Simulation summary

Within PBEsol, Rh4Pt [I4/m, no. 87] is found to have a bulk modulus of 295 GPa.
NiAg5 [Cmmm] was studied in PET-OMat-S (machine-learned potential), where its bulk modulus equals 100 GPa.